DFT results

Crystal, Symmetry, Case, Functional, Remark, Result, measured
NbIr, P4/mmm, -, r2SCAN, -, electronic density of states near the Fermi level (within about 0.2 eV) 0.769 states/eV per atom; mean Fermi velocity ⟨vF⟩ 6.439 10⁵ m/s, -
W₅Mo₄, I4/mmm, -, mBEEF, -, electronic density of states near the Fermi level (within about 0.2 eV) 0.484 states/eV per atom, -
TiVWN₃, P-6, -, LDA, -, electronic density of states near the Fermi level (within about 0.2 eV) 0.096 states/eV per atom, -
Zr₂Si (dizirconium silicide), I4/mcm, "ε_biax = +1.6% in the (001) plane, all other strains zero", SCAN, -, electronic density of states near the Fermi level (within about 0.2 eV) 0.453 states/eV per atom, -
BaRh₂GeP, I4mm, -, BEEF-vdW, -, electronic density of states near the Fermi level (within about 0.2 eV) 0.441 states/eV per atom, -
fcc metallic lead, -, -, PBEsol, -, electronic density of states near the Fermi level (within about 0.2 eV) 0.492 states/eV per atom; mean Fermi velocity ⟨vF⟩ 14.31 10⁵ m/s; modulus of rigidity (Hill average) 13.23 GPa; Young's modulus (Voigt–Reuss–Hill average) 36.33 GPa; elastic tensor component C11 57.14 GPa; elastic tensor component C12 43.25 GPa, "shear modulus = 5.5 GPa (typical value), Young's modulus = 15.69 GPa (fcc), C11 = 49.5 GPa (fcc, single crystal, 298 K), C12 = 39.2 GPa (fcc)"
Cu₂HgSnSTe₃, Cm, -, r²SCAN+SOC, -, electronic density of states near the Fermi level (within about 0.2 eV) 0.048 states/eV per atom, -
CuNb₂Sb₃, P-4m2, -, r2SCAN, -, electronic density of states near the Fermi level (within about 0.2 eV) 0.549 states/eV per atom; modulus of rigidity (Hill average) 79.24 GPa; Young's modulus (Voigt–Reuss–Hill average) 197.1 GPa; elastic tensor component C11 200.1 GPa; elastic tensor component C12 97.32 GPa; elastic tensor component C13 80.43 GPa, -
EuFeGe₃, I4mm, -, PBEsol+U, -, electronic density of states near the Fermi level (within about 0.2 eV) 0.754 states/eV per atom; degree of spin polarisation around EF 8.22 %; maximum atom-resolved spin moment 6.677 μ_B, -
Sc₃NiAu₂, P4/mmm, in the Sc₃NiZn₂ lattice, MS0, -, electronic density of states near the Fermi level (within about 0.2 eV) 0.609 states/eV per atom, -
ZrTiTe₄, P2/m, -, HSE03+SOC, doubtful, electronic density of states near the Fermi level (within about 0.2 eV) 0.236 states/eV per atom, -
VPd₃Cu₂, P4/mmm, -, MS-PBEl, -, electronic density of states near the Fermi level (within about 0.2 eV) 0.732 states/eV per atom, -
beta-PdCu, -, -, vdW-DF-cx, -, electronic density of states near the Fermi level (within about 0.2 eV) 0.912 states/eV per atom; mean Fermi velocity ⟨vF⟩ 3.231 10⁵ m/s, -
SbSeH, P-1, -, LDA, -, electronic density of states near the Fermi level (within about 0.2 eV) 0.300 states/eV per atom, -
LaNi₄Cu, F-43m, -, HISS, -, electronic density of states near the Fermi level (within about 0.2 eV) 0.468 states/eV per atom, -
AuGeTe₄, C2/m, -, PBEsol, -, electronic density of states near the Fermi level (within about 0.2 eV) 0.533 states/eV per atom; modulus of rigidity (Hill average) 21.30 GPa; Young's modulus (Voigt–Reuss–Hill average) 57.89 GPa; Voigt-Reuss-Hill Poisson ratio ν_VRH 0.359; longitudinal sound velocity vl (polycrystalline) 3.412 km/s; S-wave velocity of the polycrystalline material 1.599 km/s, -